Calculated properties

## Ta<sub>3</sub>Sn in Pm-3n, substitutional Na impurity at the Ta site (Na<sub>Ta</sub>), sublattice concentration 1/24
DFT (r2SCAN) results
lattice parameter a: 5.303 angstrom
average of the 14 shortest interatomic distances from the doping site: 3.138 angstrom
ΔV<sub>atom</sub>/V<sub>atom</sub>: 0.604 %

## Ti<sub>6</sub>GaSn<sub>2</sub> in P31m
DFT (PBEsol) results
lattice parameter a: 7.223 angstrom
c-axis length: 3.528 angstrom